Calculated properties

At the SCAN+rVV10 level, cubic MgY3C (Pm-3m, cubic) shows a calculated band-gap energy of 0.00 eV. At the DFT-LDA level, cubic LiLuNiSn (F-43m, cubic) shows a calculated band-gap energy of 0.50 eV.